First-principles data

Crystal & Symmetry & System & Theory & Remark & Surface formation energy [J/m²] \\
\hline
Al$_2$Ba$_3$Si$_2$(010) surface & No. 71 & 7.5 Å film & MACE-MPA-0 (machine-learned potential) & - & 0.65 \\
NiZr$_2$(101) surface & No. 140 & 6.0 Å film & DFT (PBEsol) & - & 1.96 \\
AlGaInAs$_3$(11-20) surface & No. 156 & 4.1 Å film & r2SCAN meta-GGA & - & 0.54 \\
In2AlP3 & Imm2 & (010) surface, 12.2 Å film & RPBE & doubtful: it includes the strain energy of another functional's geometry & 0.51 \\